{"formula": "bixbyite Y₂O₃", "case": "Mo interstitial (Moᵢ), under the most favourable growth conditions for the dopant, Δμ_Mo = 0 eV relative to the elemental phase", "xc": "r2SCAN with HSE06 band edges", "remark": "a lower state may be missing; an unsure finite-size correction; not checked against measurements", "charge-state +6 formation energy (E_F at the VB maximum) [eV]": -8.68, "charge-state +5 formation energy (E_F at the VB maximum) [eV]": -7.77, "charge-state +4 formation energy (E_F at the VB maximum) [eV]": -6.46, "charge-state +3 formation energy (E_F at the VB maximum) [eV]": -5.07, "energy of defect formation with the Fermi level at the gap centre [eV]": 3.42}
{"formula": "amorphous In-Ga-Zn-O (In:Ga:Zn = 1:2:1)", "case": "O atom (bonded to 1 In, 1 Ga and 1 Zn; 2.98 Å from the defect) at an O vacancy holding one H (charge -1; as H on metal; the missing O was bonded to 1 In, 2 Ga and 1 Zn; nearest metals Ga at 1.6 Å, In at 1.8 Å, Ga at 2.1 Å, Zn at 2.6 Å and Zn at 3.6 Å)", "xc": "HSE06 on r2SCAN geometries", "remark": "such values missed their lab check; a learned potential made the glass; metals trap two of the electrons, and in HSE06 such forms are almost never as stable as charge +1", "C_Q(¹⁷O) [MHz]": 5.00}
{"formula": "Ge dangling bond backed by two O and one Ge near the GeO₂/Ge(001) interface (model 2)", "case": "1.2 angstroms inside the GeO₂ (amorphous) from interface 1", "xc": "HSE06", "remark": "one site in one model; this method missed its lab check", "thermodynamic transition level ε(+1/-1) relative to the Ge valence band maximum [eV]": 0.50, "thermodynamic transition level (+1/-1), energy below the conduction band minimum of Ge [eV]": 0.17, "(+1/-1) charge transition level above the VBM of amorphous GeO₂ [eV]": 3.74, "energy from the +1/-1 transition level up to the amorphous GeO₂ CBM [eV]": 1.44}
{"formula": "second transition state in the aqueous oxidation of the Si-Si bond of Si(OH)-Si across the dimer of a nine-atom cage cut from Si(100) and capped with H (a cluster model of silicon) by HO2⁻", "case": "3 further explicit waters, etchant at 1 mol/L, multistep oxidation; at this point: Si-O forms, Si-Si breaks, O-O breaks and H transfer", "xc": "B3LYP-D4/C-PCM", "internuclear distance of the scissile Si–Si bond to the leaving group [angstrom]": 2.548, "imaginary frequency magnitude [cm-1]": 377}
{"formula": "N-for-O substitution in amorphous In-Zn oxide with 1 In to every 5 Zn", "case": "at the oxygen site with four zinc nearest neighbours at 1.95, 1.96, 1.96 and 2.01 Å prior to defect formation", "xc": "HISS", "remark": "a learned potential made the glass; not checked against measurements, and a related check on crystals missed; one site in one model", "incorporation energy of ½N₂ into the O vacancy (initial charge 0, final charge -1, Fermi energy at the CBM, negative if exothermic) [eV]": -0.36, "incorporation energy of ½N₂ into the O vacancy (initial charge +2, final charge -1, Fermi energy at the CBM, negative if exothermic) [eV]": -0.14}
{"formula": "C–Os pair (neutral atoms, isolated)", "case": "pair energy minus the sum of the isolated-atom energies, lowest state found", "xc": "scalar-relativistic ωB97M-V", "remark": "not checked against measurements", "pair interaction energy at an interatomic distance of 0.5 Å [eV]": 692.2, "pair interaction energy at an interatomic distance of 0.6 Å [eV]": 383.0, "pair interaction energy at an interatomic distance of 0.7 Å [eV]": 217.4}
{"formula": "amorphous Al₂O₃ on the (-201) surface of β-Ga₂O₃", "case": "O vacancy with added H (charge +3; 4.6 Å into the β-Ga2O3 from the interface; nearest its centre are H at 0.0 Å, O at 1.1 Å and O at 1.4 Å) in a stack", "xc": "PBEsol on HSE06 geometries", "remark": "atoms' shifts narrowly missed their lab check; one small model of the interface; the glass has partly ordered; includes a wider rearrangement of the stack; atoms move off their sites; the passivant doesn't stay bonded at the defect", "defect-induced O 1s BE shift in the initial-state approximation (one atom, 1.1 Å from the defect center) [eV]": 1.98, "defect-induced O 1s BE shift in the initial-state approximation (one atom, 1.4 Å from the defect center) [eV]": 1.27, "defect-induced chemical shift of the gallium 2p binding energy (initial state, one atom, lower-valued of 2 environments at 2.4 Å from the defect centre) [eV]": 0.82, "mean defect-induced chemical shift of the gallium 2p binding energy (initial state, 2 atoms, higher-valued of 2 environments at 2.4 Å from the defect centre) [eV]": 0.93, "defect-induced initial-state Ga 2p binding-energy shift averaged over 2 atoms 2.5 Å from the defect center [eV]": 0.65, "defect-induced O 1s BE shift in the initial-state approximation (one atom, 2.5 Å from the defect center) [eV]": 0.50}
{"formula": "OH-terminated α-cristobalite SiO₂(101) bearing 4.9 single Si–OH groups per square nanometer", "case": "B atom (in C6H19BHfN3O2; bonded to 2 O, and to O of the surface) of the adsorbed product of the step B-O-H* + Hf(NMe2)4 → B-O-Hf(NMe2)3* + HNMe2 (earlier: BCl3 binds at O-H and loses Cl as HCl, then H2O replaces the grafted group's Cl with OH, releasing HCl (twice)), surface concentration Γ = 0.61 nm⁻²", "xc": "PBEsol ΔSCF on r2SCAN+rVV10 geometries", "remark": "its lab check passed, but had no case like this; the product may have lower forms; less sure, as electrons probably drifted into a level that the hole pulls down", "B 1s XPS peak position on a binding-energy scale zeroed at the adsorbate-free surface's vacuum level and calibrated with one measured line [eV]": 198.22}
{"formula": "elementary step CHCC* → CH* + C2* on Si-terminated IrSi(011) (b < a < c setting)", "xc": "RPBE//rev-vdW-DF2", "remark": "not checked against measurements", "ΔE_rxn (species adsorbed separately) [eV]": 0.88}
{"formula": "hexagonal GaN", "case": "Ru interstitial (Ruᵢ), total magnetic moment 1 μB for q = +1 and 0 μB for q = 0, metastable configuration at q = +1", "xc": "HSE06", "remark": "one charge is never the lowest (negative U); the spin is unsure; such values missed their lab check", "spectral width of the emission at T = 0 K (h⁺ capture, initial q = 0) [eV]": 0.40}
{"formula": "amorphous In-Ga-Zn-O (In:Ga:Zn = 2:1:1)", "case": "O atom (bonded to 3 In and 1 Zn; 3.35 Å from the defect) at an O vacancy holding one H (charge +1; as H on metal; the missing O was bonded to 2 In and 1 Ga; nearest metals In at 2.1 Å, In at 2.1 Å, Ga at 2.8 Å, Zn at 3.7 Å and Ga at 3.9 Å)", "xc": "r2SCAN", "remark": "such values missed their lab check; a learned potential made the glass; includes a lasting rearrangement of the glass; the sign means little, as η is near 1", "C_Q(¹⁷O) [MHz]": -1.51, "asymmetry parameter of the nuclear quadrupole interaction": 0.96}
{"formula": "the reaction Ti(N(CH3)2)2(NH2)Cl2* → Ti(N(CH3)2)2(NH)Cl2* + H* on N/Ti-terminated TiN(100)", "xc": "r2SCAN+rVV10//rev-vdW-DF2", "remark": "this method puts whole depositions too far uphill", "ΔE_rxn (species adsorbed separately) [eV]": 0.41}
{"formula": "O vacancy in the vicinity of the a-InGaZnO₄/a-SiO₂ interface", "case": "0.8 angstroms inside the InGaZnO₄ (amorphous) from interface 1", "xc": "TASK", "remark": "one site in one model; shallow levels aren't counted; a lower structure may be missing", "stable charge state at the VBM of amorphous InGaZnO₄ [e]": 2, "defect charge state with the Fermi level at the conduction band edge of amorphous InGaZnO₄ [e]": 0.00}
{"formula": "breaking of the Si-N bond of the SiN_x model cluster Si(NH₂)₃-NH₂ by the H₃PO₄/H₃O⁺ pair in water", "case": "with 3 extra water molecules treated explicitly, 1 mol L⁻¹ preassembled etchant, via an associative pathway", "xc": "r2SCAN-D4/SMD//B3LYP-D4", "remark": "this method missed its lab check; in ωB97M-V/SMD it lies below a neighboring minimum, so is no barrier from that side", "Gibbs free energy change at 25 °C from the separated reactants to transition state 4 (in which 2 H transfers occur) [kJ mol⁻¹]": -160.1}
{"formula": "amorphous HfO₂ surface with an OH density of 6.7 nm⁻²", "case": "reaction O-H* + Hf(NEtMe)4 → O-Hf(NEtMe)3* + HNEtMe (Hf(NEtMe)4 = tetrakis(ethylmethylamido)hafnium) at a full inhibitor layer of acetylacetone (enol) (bound by Hacac + OH* → C5H7O2* + H2O; 3.3 per nm²), 1.19 nm² periodic slab, gas held at 10 Pa", "xc": "transition-state theory on ωB97M-V//r2SCAN+rVV10", "remark": "not checked against measurements; a surface atom is drawn up, over an unknown barrier; an unconfirmed saddle; crowded by its periodic images; one patch of a glass that a learned potential made; with estimated vibrations", "log10 of the site-normalised net rate (s⁻¹) at 150 °C, parallel reactions not considered": -20.1, "log10 of the site-normalised net rate (s⁻¹) at 250 °C, parallel reactions not considered": -17.7, "log10 of the site-normalised net rate (s⁻¹) at 350 °C, parallel reactions not considered": -16.0}
{"formula": "clean α-Al₂O₃(0001) surface", "case": "reaction Al* + 3 CH3OH(g) → Al vacancy holding 3 H + Al(OCH3)3(g) at a top Al atom (originally bonded to 3 O), periodic surface cell, 1.37 nm² in area", "xc": "RPBE//r2SCAN+rVV10", "remark": "r2SCAN+rVV10 missed its lab check on which materials etch", "ΔE_rxn per atom removed (overall reaction) [eV]": -0.19}
{"formula": "beta-SiC", "case": "Ni at the C position (Ni_C), charge state +2, off-site Ni (interstitial–vacancy-like), free-carrier scattering neglected, defect concentration 1×10²⁰ cm⁻³", "xc": "HSE06 (partly with r2SCAN force constants) + T-matrix and Boltzmann transport", "remark": "the same calculation in r2SCAN missed its lab check on dopants that give free carriers; the defect's scattering is probably a little low; from a small supercell, whose images affect the defect strongly", "average rate of phonon scattering by defects at 2 THz from bond-stiffness changes alone [ns⁻¹]": 0.56, "average rate of phonon scattering by defects at 3 THz from bond-stiffness changes alone [ns⁻¹]": 4.6, "average rate of phonon scattering by defects at 4 THz from bond-stiffness changes alone [ns⁻¹]": 43, "average rate of phonon scattering by defects at 6 THz from bond-stiffness changes alone [ns⁻¹]": 94, "average rate of phonon scattering by defects at 8 THz from bond-stiffness changes alone [ns⁻¹]": 160, "average rate of phonon scattering by defects at 12 THz from bond-stiffness changes alone [ns⁻¹]": 130}
{"formula": "non-crystalline Ga-Zn oxide of metal composition Ga:Zn = 1:5", "case": "O atom (bonded to 1 Ga and 2 Zn; 2.97 Å from the defect) at an O vacancy holding one H (charge +1; as H on metal; the missing O was bonded to 4 Zn; nearest metals Zn at 1.8 Å, Zn at 1.9 Å, Zn at 1.9 Å, Zn at 2.7 Å and Ga at 3.8 Å)", "xc": "r2SCAN", "remark": "such values missed their lab check; a learned potential made the glass", "C_Q(¹⁷O) [MHz]": -3.66, "asymmetry parameter of the nuclear quadrupole interaction": 0.55}
{"formula": "H₃PO₄ attack on an AlF₂(H₂O)-OAl(OH)₂(H₂O) cluster representing Al₂O₃ with Al–O bond rupture in aqueous medium", "case": "3 extra explicit H2O, [etchant] = 1 M, incoming ligand coordinates to the metal first", "xc": "ωB97M-V/SMD//B3LYP-D4", "remark": "this method missed its lab check; includes the metal's uptake of water; the metal may hold too few waters; forms with a further bridge, which can be much lower, were left out", "free energy of the pre-reaction complex with respect to the isolated reactants at 25 °C [kJ mol⁻¹]": -11.1, "Gibbs free energy of the first transition state (Al-O bond formation) relative to the separated reactants at 25 °C [kJ mol⁻¹]": 0.4, "Gibbs energy with respect to the infinitely separated reactants of the intermediate with the bond intact and a new group other than water coordinated to the metal at 25 °C [kJ mol⁻¹]": -44.7, "G_rel(TS2) at 25 °C (Al–O bond rupture, isolated reactants = 0) [kJ mol⁻¹]": -9.4, "relative Gibbs energy of the post-reaction complex (25 °C, separated reactants as zero) [kJ mol⁻¹]": -30.1}
{"formula": "amorphous In-Ga-Zn-O (In:Ga:Zn = 10:1:1)", "case": "Zn atom (neighbours O at 1.95, 2.01 and 2.03 Å; H at 1.61 Å; nearest metal Ga at 2.91 Å; 1.61 Å from the defect) at an O vacancy holding two H (charge 0; as two H on metals; the missing O was bonded to 2 In, 1 Ga and 1 Zn; nearest metals Ga at 2.2 Å, Zn at 2.2 Å, In at 2.2 Å, In at 2.3 Å and In at 3.6 Å)", "xc": "LAK on r2SCAN geometries", "remark": "such values missed their lab check; a learned potential made the glass", "QCC C_Q for Zn-67 [MHz]": -16.9, "asymmetry parameter of the nuclear quadrupole interaction": 0.83}
{"formula": "bare NiAl(110)", "case": "Cl atom (in Cl4W; bonded to W, and to Al of the surface; one of 4 alike) of reacted WCl6 (split into Cl4W (on Al and Ni) and 2 × Cl (on Al and Ni)), coverage 1.08 per nm²", "xc": "r2SCAN+rVV10", "remark": "other products may be lower", "chlorine–tungsten bond length [angstrom]": 2.37, "distance from adsorbate Cl to the bonded surface Al atom [angstrom]": 2.52, "height along the surface normal, measured from the adsorbate-free slab's topmost heavy atom [angstrom]": 2.6}
{"formula": "thermal Mo ALD on Mo(110) using MoH2(EtCp)2 followed by (CH₃)₃CNH₂", "case": "doses: 10 Pa for 2 s then 100 Pa for 10 s, with 5 s purges", "xc": "a mean-field microkinetic model on r2SCAN+rVV10//rev-vdW-DF2 (worse than guessing on published processes)", "remark": "this model missed its lab check; the precursor already loosens a ligand as it lands; the model has no sink for the precursor's carbon, so any that stays limits growth; no growth of Mo, with solid C favoured; that may be false, as this functional puts deposition too far uphill", "net Mo gain per ALD cycle at a substrate temperature of 100 °C [atoms/nm²]": 0.00, "net Mo gain per ALD cycle at a substrate temperature of 300 °C [atoms/nm²]": 0.00, "net Mo gain per ALD cycle at a substrate temperature of 400 °C [atoms/nm²]": 0.00}
{"formula": "GeH(GeH₃)F-H oxidation at the Ge-H bond (Ge cluster model, oxidant: H₂O₂, solvent: water)", "case": "with 3 extra water molecules treated explicitly, 1 mol L⁻¹ etchant, oxidation via a multistep mechanism", "xc": "ωB97M-V/SMD//B3LYP-D4", "remark": "this method missed its lab check; probably too high, as this functional overestimates saddles with a long O-O bond", "relative Gibbs energy of TS2 at 25 °C (forming H–O, breaking Ge–H and O–O, separated reactants = 0) [kJ mol⁻¹]": 144.0}
{"formula": "W(110) (clean surface)", "case": "(cyclopentadienyl)tris(dimethylamido)hafnium adsorbed on a full inhibitor layer of pyrrole (bound by pyrrole → C4H4N* + ½ H2; 4.7 per nm²), 1.48 nm² of surface per supercell", "xc": "transition-state theory on rev-vdW-DF2//r2SCAN+rVV10", "remark": "not checked against measurements; with estimated vibrations", "Arrhenius activation energy for molecular desorption (250 °C) [eV]": 0.82, "log10[k_des,mol (s⁻¹)] at 150 °C": 9.4, "log10[k_des,mol (s⁻¹)] at 250 °C": 11.2, "log10[k_des,mol (s⁻¹)] at 350 °C": 12.5}
{"formula": "aq. reaction producing HF + SiF₂(OH)₂ from H₂O + SiF₃(OH)", "case": "1 M undissociated species in pure water, implicit solvent only", "xc": "DLPNO-CCSD(T)/CBS//B3LYP-D4 plus ωB97M-V/SMD solvation", "remark": "checked against only a few measurements; the continuum hydrates HF too weakly", "reaction free energy at 25 °C [kJ mol⁻¹]": 22.4}
{"formula": "H2 adsorbed on Si-terminated TiSi(210) (axes b < c < a)", "xc": "rev-vdW-DF2", "remark": "this method missed its lab check", "ΔE_ads (negative for stable adsorption) [eV]": -0.38}
{"formula": "model native oxide of Cu: Cu₂O(100), bridging OH coverage 5.6 per nm²", "case": "reaction O-[C3H9Si]* + MoCl5 → O-MoCl4* + [C3H9Si]Cl at a full inhibitor layer of (dimethylamino)trimethylsilane (bound by SiMe3(NMe2) + H* → SiC3H9* + C2H7N; 2.8 per nm²), 1.43 nm² periodic slab, gas held at 10 Pa", "xc": "transition-state theory on HSE06-D3(BJ)//r2SCAN+rVV10", "remark": "not checked against measurements; an unconfirmed saddle; its electronic state is in doubt; the adsorbed precursor is ionized, so this holds only at about one per cell; with estimated vibrations", "log10 of the site-normalised net rate (s⁻¹) at 250 °C, parallel reactions not considered": -18.6, "log10 of the site-normalised net rate (s⁻¹) at 400 °C, parallel reactions not considered": -14.4, "log10 of the site-normalised net rate (s⁻¹) at 550 °C, parallel reactions not considered": -11.7}
{"formula": "HF-exposed hydroxylated wurtzite ZnO(0001) surface (initially 5.6 bridging OH per nm², 0.9 HF per nm² adsorbed)", "case": "reaction HF(g) → HF(surface, split or whole), periodic surface cell, 1.08 nm² in area", "xc": "RPBE//r2SCAN+rVV10", "remark": "not checked against measurements; a rebuilt layer, which a real surface needn't reach; the polar slab has an unscreened field", "mean reaction energy between zero coverage and this coverage [eV]": -1.38}
{"formula": "freestanding (011)-oriented ZrO₂ thin film 8 cation layers thick, cut from the ferroelectric orthorhombic Pca2_1 phase", "case": "polar axis along c, under -3% biaxial strain, 1 OH⁻ adsorbed on the positive surface and 1 H⁺ on the negative surface per 36 Å² cell", "xc": "PBEsol on r2SCAN+rVV10 geometries", "remark": "not checked against measurements; it may have no barrier to the lower form; only metastable", "surface formation energy (mean of both faces, relative to the equally strained crystal and free H2O at 0 K) [J m⁻²]": 1.0, "energy relative to the bulk monoclinic (P21/c) phase without strain and free H2O at 0 K [meV per cation]": 384.8}
{"formula": "bare anatase TiO2(101)", "case": "ordered monolayer of the thiol C12H26S (R-SH → RS* + H*, R = dodecyl, H* on a surface anion), 3.45 molecules per nm², 2 per cell", "xc": "optB88-vdW on rev-vdW-DF2 geometries", "remark": "this kind of calculation missed its lab check; such changes were mostly too negative; protons moved, so the layer isn't quite the equation's product", "surface-dipole contribution to the work function change on coating (vacuum-level step, no band bending) [eV]": -1.63}
{"formula": "orthorhombic TiSi₂", "sg": "Cmcm", "case": "Ge at the Si position (Ge_Si), 4c silicon site, first neighbor another silicon atom 2.38 Å away", "xc": "RPBE + defect scattering theory", "remark": "not checked against measurements", "Δρ_0,avg/c in the dilute limit [μΩ cm per at.%]": 0.487}
{"formula": "β-Si₃N₄(0001) with F and NH coverages of 6.0 and 6.0 nm⁻², respectively", "case": "ligand transfer F* + Si(CH3)4 → CH3* + SiF(CH3)3, which hands CH3 to a top Si atom (originally bonded to 3 N and 1 F), periodic surface cell, 1.50 nm² in area", "xc": "HSE06-D3(BJ)//r2SCAN+rVV10", "remark": "r2SCAN+rVV10 missed its lab check on barriers; a lower path may exist", "intrinsic activation energy (relative to the adsorbed reactant) [eV]": 3.52, "transition state energy with respect to the separated reactants [eV]": 3.09, "reverse barrier height referenced to the adsorbed products [eV]": 3.66, "E_a,overall (largest rise from any state to a later one, incl. desorption) [eV]": 3.52}